BeS₅Zn₄(11-20) in R3m, rhombohedral, t_film = 7.4 Å | HSE06 | specific surface energy: 0.42 J/m2